Compound	Symmetry	Case	Functional	Result
orthorhombic Al2GeO4	Ama2	holes	HSE06 with spin–orbit coupling	Seebeck coefficient α for a doping density of 1e+18/cm³ at 600 K 774 μV K⁻¹; Seebeck coefficient α for a doping density of 1e+19/cm³ at 600 K 576 μV K⁻¹; Seebeck coefficient α for a doping density of 1e+20/cm³ at 600 K 378 μV K⁻¹; Seebeck coefficient α for a doping density of 1e+21/cm³ at 600 K 185 μV K⁻¹
hexagonal Sc10In3Te3	P-62m	-	r²SCAN	total magnetic moment per atom 0.00 μB/atom